formula; space group; system; method; remark; result
CH₃OH(a) → CH₃O(a) + H(a) on Rh(211) precovered with 1.7 hexafluoroacetylacetonato ligands/nm²; -; 1.78 nm² cell, hfac: hexafluoroacetylacetonate; optB88-vdW//rev-vdW-DF2; "the same calculation in rev-vdW-DF2 missed its lab check on clean surfaces' barriers; the layer has a lower arrangement that the search missed; the search may have missed a lower arrangement of the layer; any barrier to entering the layer is left out"; apparent activation energy relative to the gas-phase reactant -0.22 eV
polar orthorhombic (Pca21) HfO2 with La on 6.25% of the cation sites and Nb on 6.25% of the cation sites; -; (001) film at 0% biaxial strain, one quasi-random Hf28La2Nb2O64 cell, uniform polarization reversal through the tetragonal structure; GGA-PBEsol; not checked against measurements; "ΔE_sw (switching barrier) 51.6 meV per formula unit; energy of the switched state referenced to the as-built state, dopants staying on the same sites -5.6 meV per formula unit; P_s = ΔP/2 along the c axis 51.9 μC/cm²"
ZrCl4 adsorbed on AlN(10-10), with one OH on each top Al and one H on each top N; -; coverage 1.08 per nm², intact; r2SCAN+rVV10; "not checked against measurements; the surface is metastable, as it has a lower form"; adsorption energy (negative if bound) -2.38 eV
a Ga vacancy near the interface of SiO2 on the polar faces of Al0.25Ga0.75N; -; 3.9 Å into the Al0.25Ga0.75N from interface 2, the N face, (000-1), of Al0.25Ga0.75N against SiO2, at a site bonded to 4 N; HSE; "one site in one model; a metastable level; the defect moves or rebonds away from this site; a broken-symmetry spin state; this method missed its lab check"; "(+2/+1) charge transition level above the VBM of Al₀.₂₅Ga₀.₇₅N 1.99 eV; E_CBM(Al₀.₂₅Ga₀.₇₅N) − ε(+2/+1) 1.73 eV; +2/+1 trap level above the valence band edge of amorphous SiO₂ 2.92 eV; E_CBM(a-SiO₂) − ε(+2/+1) 4.55 eV"
hydroxylated α-cristobalite SiO₂(101) (4.9 OH/nm², single silanols); -; "etch step (*O)SiF3 + HCl(g) + NH3(g) → *OH + NH3(g) + SiClF3(g) (HCl breaking the last Si-O back bond, with NH3 as the proton's relay; once the site has reacted with 2 HF), cell area 1.63 nm²"; HSE06-D3(BJ)//r2SCAN+rVV10 with a ωB97M-V cluster correction; "not checked against measurements; a better way to the gas may need less"; E_des (both gaseous products together) 1.10 eV
cubic RhAl; Pm3̄m; randomly distributed Ti_Al substitutional defects, 6% of Al sites, equivalent to 2.8 per 100 total lattice sites; GGA-PBEsol; -; "typical Ti–Ti NN distance 4.38 Å; typical interatomic distance from titanium to the closest aluminum atom 2.97 Å; typical interatomic distance from titanium to the closest rhodium atom 2.58 Å; typical Al–Al NN distance 2.97 Å; typical interatomic distance from aluminum to the closest rhodium atom 2.57 Å; typical Rh–Rh NN distance 2.97 Å"
reaction Ru(dmpd)2* + O* → Ru(CH3C(CH2)CC(CH2)CH3)(dmpd)* + OH* on Ru(10-11); -; dmpd: 2,4-dimethylpentadienyl; optB88-vdW//rev-vdW-DF2; the same calculation in rev-vdW-DF2 missed its lab check; activation barrier with respect to the separately adsorbed reactants 0.96 eV
single Re atom on freestanding 1H-MoTe₂ monolayer with one Te vacancy in the top Te layer; -; adsorption site on approach from below; r2SCAN+rVV10; -; "Bader charge of Re 0.24 e; Hirshfeld spin population of Re, N↑ − N↓ 4.55 μB; spin moment of the whole cell (N↑ − N↓) 7 μB; shortest rhenium–tellurium distance 2.74 Å"
initially clean GaAs(110) after adsorption of 5.9 F atoms per nm²; -; reaction 1/2 F2(g) → F(surface), 1.35 nm² supercell; RPBE//r2SCAN+rVV10; "r2SCAN+rVV10 missed its lab check on metals; a rebuilt layer, which a real surface needn't reach"; "average reaction energy from zero to this coverage -3.21 eV; mean energy change of the reaction on going from 4.4 nm⁻² to this coverage -3.58 eV"
amorphous HfAl2O5; -; reaction Hf-O + HBr → Hf-Br + H-O of one molecule with one Hf-O bond, at one 2.07 Å bond picked as typical, with the attacked Hf bonded to 7 O, and the leaving O to 1 Al and 2 Hf at angles of 109° and 114° to the bond; PBE0-D3(BJ) on r2SCAN+rVV10 geometries; "a learned potential made the glass; the molecule splits at another bond first; the attacked bond doesn't fully break"; computed E_g(Γ) of the product cell 5.78 eV
polar orthorhombic (Pca21) Hf0.5Zr0.5O2 with Sn on 6.25% of the cation sites; -; (111) film at -2% biaxial strain, one quasi-random Hf15Zr15Sn2O64 cell, uniform polarization reversal with oxygen crossing the cation planes, through Pbcm; GGA-PBEsol; "the same calculation in r2SCAN+rVV10 missed its lab check; real films switch at far lower fields"; "ideal coercive field from the steepest point of the switching energy profile, forward 14.7 MV/cm; intrinsic coercive field from the maximum slope of the switching path, backward 14.9 MV/cm"
4H-SiC; P63mc; As on Si's site next to F on C's site, 4H polytype, charge +1, spin 1/2, on the hexagonal site of Si and the quasi-cubic site of C, about C1 symmetry, nucleus: Si with 4 C at 1.88 to 1.90 Å, 3.11 Å from the atom with the most spin; r2SCAN on HSE06 geometries; -; N↑ − N↓ in the atom's Voronoi cell 0.011 electrons
clean Ir(111); -; adsorbed product of the step Ru(EtCp)2 → Ru(EtCp)* + EtCp*, adsorption density 0.98 nm⁻²; r2SCAN on r2SCAN+rVV10 geometries; the product may have lower forms; work function with the adsorbate present 3.80 eV
a-In–Ga–Zn–O with cation ratio In:Ga:Zn = 5:1:3; -; "Ga atom (bonded to 4 O; 3.62 Å from the defect) at an O vacancy (charge +2; the missing O was bonded to 2 In and 2 Zn; nearest metals In at 2.3 Å, In at 2.5 Å, Zn at 2.5 Å, Zn at 2.7 Å and Zn at 2.8 Å)"; LAK on r2SCAN geometries; "such values missed their lab check; a learned potential made the glass; includes a lasting rearrangement of the glass; the sign means little, as η is near 1"; ⁷¹Ga QCC (C_Q) 20.5 MHz
O vacancy occupied by two H atoms in amorphous InGaZnO₄ with a cooling rate of 3 K ps⁻¹; -; averaged over sites; r2SCAN + transition-state theory; "a learned potential made the glass; not checked against measurements; only 4 of 8 sites gave a value; in r2SCAN it would probably ionise first at some sites"; "log10 k, k in s⁻¹, for the lowest-barrier conversion of two H on metals into one H on metal and one hydroxyl, charge state 0, 100 °C -2.6; log10 k, k in s⁻¹, for the lowest-barrier conversion of two H on metals into one H on metal and one hydroxyl, charge state 0, 250 °C 1.9; log10 k, k in s⁻¹, for the lowest-barrier conversion of two H on metals into one H on metal and one hydroxyl, charge state 0, 400 °C 4.4"
(1̄11) facet of monoclinic HfO₂ hydroxylated to 2.3 terminal and 2.3 bridging OH sites per nm²; -; band of the antisymmetric Mo-O stretch of O bonded to Hf and Mo (2 modes per cell) at the reacting site before the step O-H* + O-MoO2Cl* → (O)2MoO2* + HCl (earlier: MoO2Cl2 binds at O-H and loses Cl as HCl), 1.3 nm² surface cell; r2SCAN+rVV10; "such values missed their lab check in r2SCAN+rVV10; other bonds also changed, which the equation doesn't show"; "harmonic vibrational frequency of the band's lowest mode 811 cm^-1; highest harmonic frequency in the band 832 cm^-1; harmonic vibrational frequency for an electric field normal to the surface 832 cm^-1"
surface-bound CH₂N on aluminum-terminated NiAl(100); -; -; RPBE//rev-vdW-DF2; the same calculation in rev-vdW-DF2 missed its lab check; formation energy referenced to gas-phase CH₄, NH₃ and H₂ 1.17 eV
amorphous In-Ga-Zn oxide (In:Ga:Zn = 4:1:1); -; "In atom (bonded to 6 O; to 7 O without the defect; 2.60 Å from the defect) at an O vacancy holding two H (charge +2; as one H on metal and a hydroxyl; the missing O was bonded to 3 In and 1 Zn; nearest metals In at 2.1 Å, In at 2.3 Å, Zn at 2.3 Å, In at 2.6 Å and Ga at 3.3 Å)"; r²SCAN; "such values missed their lab check, which had only other elements; a learned potential made the glass"; "¹¹⁵In NQCC (C_Q) -228 MHz; quadrupole asymmetry parameter η 0.80"
complex of one oxygen vacancy and 2 fluorine atoms near the interface of Si₄O₅N₂ on Si(001); -; 4.7 Å from interface 1 on the amorphous Si₄O₅N₂ side; HSE; "one site in one model; the defect moves or rebonds away from this site; its rebonding leaves an atom further out short of a bond; its depth differs with its charge; not checked against measurements"; binding energy (positive if bound) relative to 2 separate atoms of interstitial F 4.7 Å into the amorphous Si4O5N2 (Fermi level at the VBM of Si) 6.23 eV
Cl loss from SiCl₂* to give SiCl* and Cl* on the Si-terminated (110) facet of Mo₃Si already carrying 11.8 O adatoms per nm²; -; supercell area of 1.35 nm²; rev-vdW-DF2; "this method missed its lab check on clean surfaces' barriers; the layer has a lower arrangement that the search missed; the saddle has no imaginary mode on a rigid slab; the surface itself rearranges; the layer rearranges into a higher form than its reference, and a lower one may exist"; coverage-induced shift of the transition-state energy from its clean-surface value, both relative to the gas phase 0.62 eV
cleavage of the Ge–O bond by HF in water for the Ge(OH)₃-OGe(OH)₃ cluster model of GeO₂; -; explicit solvation by 6 further H2O, 1 mol dm⁻³ etchant, by an associative mechanism; ωB97M-V/SMD//B3LYP-D4; this method missed its lab check; "ΔE_elec of the reactant complex vs. separated reactants -74.2 kJ/mol; ΔE_elec of TS1 (Ge-F formation) vs. separated reactants -62.1 kJ/mol; relative electronic energy of the first intermediate (adduct, separated reactants = 0) -92.3 kJ/mol; electronic energy ΔE of the second TS (transfer of H) measured from the separated reactants -73.7 kJ/mol; electronic energy of the addition intermediate Int2 relative to the separated-reactant asymptote -85.7 kJ/mol; third-step (Ge–O bond scission) transition-state electronic energy relative to the reactants at infinite separation -66.6 kJ/mol"
β-Si₃N₄(0001) bearing 6.0 NH₂/nm² and 6.0 NH/nm², then modified with 0.7 added HCl/nm²; -; recoil ejection of Si(NH3) from the surface, whole Si(NH₃) group kicked along the outward surface normal, 3 Si–N bonds to the surface, group's Si atom 2.70 Å below the topmost atom, 1.50 nm² cell, 0 K; HSE06 on r2SCAN geometries; not checked against measurements; E_removal (neutral Si(NH₃) to infinite separation, unrelaxed) 16.48 eV
prereaction complex for the ligand exchange MoI₄(g) + SiH₂Cl₂(g) → MoHI₃(g) + SiHCl₂I(g); -; on the triplet surface; r2SCAN-D4//ωB97X-D3(BJ); not checked against measurements; relative enthalpy at 298 K (vs. separated reactants) -4.4 kJ/mol
alpha-Al₂O₃; -; Taᵢ, charge 0, spin 1/2, about C1 symmetry, nucleus: Al with 5 O at 1.79 to 2.05 Å, 2.31 Å from the atom with the most spin; r2SCAN on HSE06 geometries; the isotropic part lacks core polarization; "isotropic hyperfine parameter a for ²⁷Al -34.8 MHz; axial part b of the aluminum-27 hyperfine interaction (A∥ = A_iso + 2b) 0.65 MHz"